compound & space group & case & method & remark & result \\
\hline
N vacancy near the interface of Si$_3$N$_4$ on polar GaN surfaces & - & N-face (000$\bar{1}$) GaN/a-Si$_3$N$_4$ interface 2, site 4.0 Å into the Si$_3$N$_4$, bonded to 3 Si, E$_F$ = E$_{VBM}$ of GaN, μ from N$_2$ molecules & DFT-HSE06 & one site in one model; not checked against measurements & defect formation energy in charge state +2 -2.03 eV; defect formation energy in charge state +1 -0.82 eV; defect formation energy in charge state 0 2.86 eV \\
intermediate in the aqueous cleavage of the Si-N bond of Si(NHSiH3)3-NH2 (a cluster model of silicon nitride) by HF2⁻ with NH4⁺ & - & 3 further explicit waters, etchant at 1 mol/L, its parts already together, associative path; at this point: adduct & B3LYP-D4/C-PCM & - & Si-N bond distance (bond to the leaving group) 1.968 angstrom; d(Si–F) of the new bond 1.752 angstrom; entering group–reaction centre–leaving group bond angle 179 degrees \\
bond scission of adsorbed CHCHCCH that gives CHCHCC* and H* on copper (111) & - & - & rev-vdW-DF2 & this method missed its lab check & intrinsic activation energy of the surface step, from the adsorbed reactant 1.34 eV \\
amorphous In-Ga-Zn oxide (In:Ga:Zn = 1:1:4) & - & Zn atom (bonded to 4 O at 1.89 to 2.01 Å), defect-free, quenched sample 1 & LAK on r2SCAN geometries & such values missed their lab check; a learned potential made the glass & C_Q (e²qQ/h) of ⁶⁷Zn 12.8 MHz \\
the gas-phase oxidative addition CuCl + N2H4 → Cu(NH2)2Cl & - & - & transition-state theory with Eckart tunneling on ωB97M-V//ωB97X-D3(BJ) & this method missed its lab check on rates; spin-contaminated; may be far slower at low pressure; the pair may be trapped as a complex & common logarithm of the high-pressure limiting rate coefficient in cm³ molecule⁻¹ s⁻¹ at 100 °C -16.5; common logarithm of the high-pressure limiting rate coefficient in cm³ molecule⁻¹ s⁻¹ at 200 °C -15.9; common logarithm of the high-pressure limiting rate coefficient in cm³ molecule⁻¹ s⁻¹ at 300 °C -15.4; common logarithm of the high-pressure limiting rate coefficient in cm³ molecule⁻¹ s⁻¹ at 400 °C -15.0 \\
InP & - & silver interstitial ($\mathrm{Ag_{i}}$) & r2SCAN+rVV10 with HSE06 band edges & a lower state may be missing & most positive stable charge state 1 e; lowest stable charge state 0.00 e \\
amorphous In2O3 & - & O atom (bonded to 4 In; 2.73 Å from the defect) at an O vacancy holding two H (charge 0; as two H on metals; the missing O was bonded to 4 In; nearest metals In at 2.0 Å, In at 2.2 Å, In at 2.3 Å, In at 2.6 Å and In at 3.7 Å) & LAK on r2SCAN geometries & such values missed their lab check; a learned potential made the glass & NQCC C_Q for ¹⁷O 2.97 MHz \\
gas-phase dissociative ionization e⁻ + GeCl3(dmae) → GeCl3⁺ + dmae + 2 e⁻ & - & dmae: 2-dimethylaminoethoxo & r2SCAN-D4//ωB97X-D3(BJ) & not checked against measurements & thermodynamic energy threshold E$_{thr}$ at 0 K 11.92 eV \\
reduced-density amorphous InGaZnO$_4$ (ρ = 5.53 g cm⁻³) & - & Zn atom (neighbours O at 1.85, 1.90 and 1.93 Å; nearest metal Ga at 3.01 Å; 2.41 Å from the defect) at an O vacancy holding one H (charge 0; as H on metal; the missing O was bonded to 2 In and 1 Zn; nearest metals In at 1.9 Å, In at 2.3 Å, Zn at 2.4 Å, In at 3.2 Å and Zn at 3.3 Å) & LAK on r2SCAN geometries & a learned potential made the glass; this form is never the stable one in HSE06 & atomic s spin population ρ$_s$ in the PAW sphere 0.000 electrons; p component of the local spin magnetization in the PAW sphere 0.003 electrons; d-orbital spin population in the atom's PAW sphere 0.006 electrons \\
interstitial F at the (211) twin boundary in θ-CuAl2 & - & solute coverage 1.36 atoms/nm² & DFT-r2SCAN & not checked against measurements; may include another fault beside the boundary & lowest segregation energy relative to the same kind of site in bulk CuAl$_2$ (negative if bound) -0.47 eV \\
Ir & Fm$\bar{3}$m, No. 225 & open step along [11-2] on the (111) surface, unreconstructed, monatomic step, from vicinal (354), terrace width 10.8 Å & DFT-PBEsol & the same calculation in r2SCAN+rVV10 missed its lab check & ledge formation energy per edge repeat unit 1412 meV; step energy per unit length 300.6 meV/Å \\
In-Ga-O in the amorphous phase (In:Ga at. ratio 3:1) & - & Ga atom (neighbours O at 1.86, 1.92, 1.94, 1.98 and 2.04 Å; nearest metal In at 3.07 Å; 2.44 Å from the defect) at interstitial H (charge +1; as a hydroxyl; nearest metals Ga at 2.4 Å, In at 2.5 Å, Ga at 2.5 Å, In at 2.5 Å and In at 2.6 Å) & HSE06 ΔSCF on r2SCAN geometries & not checked against measurements; a learned potential made the glass; the structure isn't a minimum in HSE06; without the cell's charged background, about 0.2 eV higher per unit of positive charge & Ga 2p chemical shift in binding energy, referenced to the average of all Ga sites in the defect-free film 0.44 eV \\